{"formula": "rhombohedral RbRhS2", "sg": "#166", "xc": "WC", "atomic volume [Å³/atom]": 21}